Computed values

Calculations on the Mg_Al–Be_Al complex in wurtzite aluminum nitride (No. 186) (charge 0, spin 1, about C1 symmetry, nucleus: N with 1 Be at 1.70 Å, 2 Al at 1.92 to 1.95 Å and 1 Mg at 2.21 Å, 3.22 Å from the atom with the most spin) with HSE06 yield a net p-electron spin within the atom's projector augmented-wave sphere of 0.484 electrons.
Calculations on the In_Ga–Ca_Ga complex in β-gallium oxide (No. 12) (charge +1, spin 1, on the Ga site with 6 O at a mean 2.00 Å and the Ga site with 6 O at a mean 2.00 Å, about C1 symmetry, nucleus: O with 2 Ga at 1.91 to 2.08 Å and 1 Ca at 2.32 Å, with the most spin) with HSE06 yield a net p-electron spin within the atom's projector augmented-wave sphere of 0.683 electrons.
With HSE06, we obtain for the Li_i–Sc_Hf complex in monoclinic hafnium oxide (charge +1, spin 1/2, about C1 symmetry, nucleus: O with 1 Li at 2.14 Å, 1 Sc at 2.19 Å and 2 Hf at 2.21 to 2.27 Å, with the most spin) a net p-electron spin within the atom's projector augmented-wave sphere of 0.642 electrons.
Calculations on the V_O–Ga_Zr complex in monoclinic zirconia (charge 0, spin 1/2, on the O site with 3 Zr at a mean 2.09 Å, about C1 symmetry, nucleus: O with 1 Ga at 1.91 Å and 2 Zr at 2.04 to 2.16 Å, 4.04 Å from the atom with the most spin) with HSE06 (remark: this charge is never the stable one) yield a net p-electron spin within the atom's projector augmented-wave sphere of 0.011 electrons.
Calculations on the Ga_Hf–F_O complex in ordered Hf0.5Zr0.5O2 (No. 7) (polar orthorhombic phase, Hf and Zr in alternate (001) planes, charge +1, spin 1/2, on the O site with 2 Hf and 1 Zr at a mean 2.11 Å, about C1 symmetry, nucleus: O with 1 Hf at 2.05 Å and 2 Zr at 2.05 to 2.17 Å, 2.76 Å from the atom with the most spin) with HSE06 (remark: a lower, rearranged state exists) yield a net p-electron spin within the atom's projector augmented-wave sphere of 0.028 electrons.